Calculated properties

DFT-r2SCAN predicts that tetragonal HoCoIn5 (space group P4/mmm) has a ħω_p (intraband, unscreened) of 4.41 eV, a minimum unscreened plasma energy over polarizations of 3.52 eV, a lowest bulk plasmon energy of 12.59 eV, a solar absorptivity of the opaque material of 39 %, a VLT (10 nm film) of 12 % and a spectral width of the hyperbolic regime of 0.00 eV.
DFT-r2SCAN predicts that tetragonal CaMgGa2 (space group P4/mmm) has a magnitude of e²qQ/h at the Mg site of 0.307 MHz, a position of the highest-frequency peak in the magnesium NQR spectrum of 0.092 MHz, a main component V_zz of the EFG tensor at Ga of -3.47 ×10²¹ V/m², a Ga quadrupolar asymmetry parameter η_Q of 0.00, a magnitude of e²qQ/h at the Ga site of 14.4 MHz and a position of the highest-frequency peak in the gallium NQR spectrum of 7.18 MHz.